We ran DFT (r2SCAN) on SnMgS2 (Pnma) and found that its density is 3.52 g/cm³, its energy relative to competing phases is 53 meV per atom and its atomization energy per atom is 3.75 eV per atom.